Simulation summary

1. ordered Sn0.5Ge0.5 (Iba2): GFN1-xTB (tight binding) ΔE_mix vs. Ia-3 Sn and Ia-3 Ge -272.1 meV per atom